Simulation summary

According to HSE06, C₈Si₇Ta (Cm) has an electronic DOS in a window of about ±0.4 eV centered on the Fermi energy of 0.105 states/eV per atom.

According to PBEsol+SOC, a neutral In vacancy (site 1 of 2) in CaIn2SnO6 (R3) (30-atom cell) (remark: doubtful: the cell, or its vacuum, may be too small for this result) has a largest atomic spin magnetic moment of 0.770 Bohr magnetons.